First-principles data

a-InGaZnO (In:Ga:Zn = 2:1:3), Zn atom (neighbours O at 1.92, 1.95, 2.01 and 2.10 Å; H at 1.74 Å; nearest metal Zn at 2.64 Å; 1.74 Å from the defect) at interstitial H (charge 0; as H on metal; nearest metals Zn at 1.6 Å, Zn at 1.7 Å, Zn at 1.9 Å, Zn at 3.2 Å and Zn at 3.2 Å) by HSE06 on r²SCAN geometries (remark: a learned potential made the glass; the structure isn't a minimum in HSE06; this form is never the stable one in HSE06) -> l = 0 component of the spin population in the atom's PAW augmentation sphere -0.013 electrons, on-site p spin magnetisation within the PAW radius -0.010 electrons, d spin density integrated over the atom's PAW sphere 0.067 electrons
a-InGaO (In:Ga = 2:1), In atom (neighbours O at 2.12, 2.16, 2.20, 2.23 and 2.25 Å; nearest metal Ga at 3.04 Å; 2.1 Å from the defect) with the most spin in its sphere at an O vacancy (charge +1; the missing O was bonded to 1 In and 2 Ga; nearest metals Ga at 2.0 Å, In at 2.1 Å, Ga at 2.6 Å, Ga at 2.9 Å and In at 3.6 Å) by LAK on r²SCAN geometries (remark: a learned potential made the glass; the structure isn't a minimum in HSE06; it may ionize in a larger cell; this form is never the stable one in HSE06) -> l = 0 component of the spin population in the atom's PAW augmentation sphere 0.078 electrons, on-site p spin magnetisation within the PAW radius 0.048 electrons, d spin density integrated over the atom's PAW sphere 0.008 electrons
a-InGaZnO (In:Ga:Zn = 1:1:2), Zn atom (neighbours O at 1.87, 1.96, 1.99 and 2.01 Å; nearest metal Zn at 2.90 Å; 2.32 Å from the defect) at an O vacancy (charge +1; the missing O was bonded to 1 In, 1 Ga and 2 Zn; nearest metals In at 1.6 Å, Zn at 2.3 Å, Zn at 2.5 Å, Ga at 2.7 Å and Zn at 3.5 Å) by HSE06 on r²SCAN geometries (remark: a learned potential made the glass; this form is never the stable one in HSE06) -> l = 0 component of the spin population in the atom's PAW augmentation sphere -0.002 electrons, on-site p spin magnetisation within the PAW radius -0.001 electrons, d spin density integrated over the atom's PAW sphere 0.005 electrons
amorphous Ga-Zn oxide (Ga:Zn = 5:1), O atom (neighbours Ga at 1.86 Å (which has 4 O), Ga at 1.89 Å (3 O), Ga at 1.90 Å (4 O); 2.96 Å from the defect) at an O vacancy (charge +1; the missing O was bonded to 2 Ga and 2 Zn; nearest metals Ga at 1.8 Å, Zn at 2.0 Å, Zn at 2.2 Å, Ga at 2.3 Å and Ga at 3.2 Å) by HSE06 on r²SCAN geometries (remark: a learned potential made the glass; this form is never the stable one in HSE06) -> l = 0 component of the spin population in the atom's PAW augmentation sphere 0.008 electrons, on-site p spin magnetisation within the PAW radius 0.040 electrons
InGaZnO4 in a low-density amorphous state at 5.53 g/cm³, H atom (neighbours Ga at 1.65 Å (which has 3 O), Zn at 1.75 Å (3 O); nearest O at 2.69 and 2.75 Å; H at 2.27 Å) at an O vacancy holding two H (charge +1; as two H on metals; the missing O was bonded to 2 In, 1 Ga and 1 Zn; nearest metals Ga at 1.7 Å, Zn at 2.0 Å, In at 2.6 Å, In at 2.9 Å and Ga at 3.1 Å) by HSE06 on r²SCAN geometries (remark: a learned potential made the glass; the structure isn't a minimum in HSE06; this form is never the stable one in HSE06) -> l = 0 component of the spin population in the atom's PAW augmentation sphere 0.009 electrons
a-GaZnO (Ga:Zn = 1:1), Zn atom (neighbours O at 1.93, 2.10 and 2.11 Å; H at 1.58 Å; nearest metal Ga at 2.84 Å; 1.58 Å from the defect) at an O vacancy holding one H (charge 0; as H on metal; the missing O was bonded to 1 Ga and 2 Zn; nearest metals Zn at 1.5 Å, Zn at 2.1 Å, Ga at 2.7 Å, Ga at 3.0 Å and Ga at 3.4 Å) by LAK on r²SCAN geometries (remark: a learned potential made the glass; this form is never the stable one in HSE06) -> l = 0 component of the spin population in the atom's PAW augmentation sphere 0.002 electrons, on-site p spin magnetisation within the PAW radius 0.001 electrons, d spin density integrated over the atom's PAW sphere 0.000 electrons
amorphous In-Ga-Zn oxide (In:Ga:Zn = 1:3:2), In atom (neighbours O at 2.12, 2.13, 2.14 and 2.16 Å; nearest metal Zn at 2.77 Å; 2.59 Å from the defect) at an O vacancy holding one H (charge 0; as H on metal; the missing O was bonded to 1 In, 1 Ga and 2 Zn; nearest metals Ga at 1.6 Å, Zn at 1.9 Å, In at 2.6 Å, Zn at 2.6 Å and Zn at 3.6 Å) by HSE06 on r²SCAN geometries (remark: a learned potential made the glass; it may ionize in a larger cell; this form is never the stable one in HSE06) -> l = 0 component of the spin population in the atom's PAW augmentation sphere 0.076 electrons, on-site p spin magnetisation within the PAW radius 0.050 electrons, d spin density integrated over the atom's PAW sphere 0.015 electrons
amorphous Ga-Zn oxide (Ga:Zn = 1:2), O atom (neighbours Ga at 1.87 Å (which has 4 O), Ga at 1.89 Å (4 O), Ga at 2.00 Å (4 O); 2.35 Å from the defect) at an O vacancy (charge +1; the missing O was bonded to 1 Ga and 2 Zn; nearest metals Ga at 1.7 Å, Zn at 1.9 Å, Zn at 2.3 Å, Ga at 3.0 Å and Ga at 3.5 Å) by HSE06 on r²SCAN geometries (remark: a learned potential made the glass; this form is never the stable one in HSE06) -> l = 0 component of the spin population in the atom's PAW augmentation sphere 0.010 electrons, on-site p spin magnetisation within the PAW radius 0.078 electrons
a-InGaZnO (In:Ga:Zn = 3:1:2), In atom (neighbours O at 2.05, 2.11, 2.17, 2.21 and 2.25 Å; nearest metal Zn at 3.09 Å; 4.68 Å from the defect) at an O vacancy (charge +1; the missing O was bonded to 2 In, 1 Ga and 1 Zn; nearest metals In at 1.7 Å, In at 1.9 Å, Ga at 2.2 Å, Zn at 3.0 Å and Ga at 3.4 Å) by r2SCAN meta-GGA (remark: a learned potential made the glass; it may ionize in a larger cell; this form is never the stable one in HSE06) -> l = 0 component of the spin population in the atom's PAW augmentation sphere 0.002 electrons, on-site p spin magnetisation within the PAW radius 0.000 electrons, d spin density integrated over the atom's PAW sphere 0.000 electrons
a-InGaZnO (In:Ga:Zn = 4:1:1), In atom (neighbours O at 2.10, 2.16, 2.18, 2.21 and 2.48 Å; nearest metal Zn at 3.11 Å; 5.29 Å from the defect) at an O vacancy holding one H (charge 0; as H on metal; the missing O was bonded to 2 In, 1 Ga and 1 Zn; nearest metals Zn at 2.0 Å, In at 2.3 Å, In at 2.3 Å, Ga at 2.3 Å and Ga at 3.3 Å) by HSE06 on r²SCAN geometries (remark: a learned potential made the glass; it may ionize in a larger cell; this form is never the stable one in HSE06) -> l = 0 component of the spin population in the atom's PAW augmentation sphere 0.040 electrons, on-site p spin magnetisation within the PAW radius 0.025 electrons, d spin density integrated over the atom's PAW sphere 0.008 electrons
a-GaZnO (Ga:Zn = 1:5), Zn atom (neighbours O at 1.87 and 1.89 Å; nearest metal Zn at 2.64 Å; 1.74 Å from the defect) with the most spin in its sphere at an O vacancy (charge +1; the missing O was bonded to 4 Zn; nearest metals Zn at 1.7 Å, Zn at 1.9 Å, Zn at 2.1 Å, Zn at 2.5 Å and Zn at 3.4 Å) by r2SCAN meta-GGA (remark: a learned potential made the glass; this form is never the stable one in HSE06) -> l = 0 component of the spin population in the atom's PAW augmentation sphere 0.046 electrons, on-site p spin magnetisation within the PAW radius 0.059 electrons, d spin density integrated over the atom's PAW sphere 0.017 electrons
a-InZnO (In:Zn = 5:1), O atom (neighbours In at 2.08 Å (which has 4 O), In at 2.12 Å (6 O), Zn at 2.24 Å (5 O), In at 2.25 Å (6 O); 2.97 Å from the defect) at an O vacancy (charge +1; the missing O was bonded to 3 In; nearest metals In at 1.8 Å, In at 2.0 Å, In at 2.2 Å, In at 3.6 Å and In at 3.6 Å) by LAK on r²SCAN geometries (remark: a learned potential made the glass; this form is never the stable one in HSE06) -> l = 0 component of the spin population in the atom's PAW augmentation sphere 0.003 electrons, on-site p spin magnetisation within the PAW radius 0.059 electrons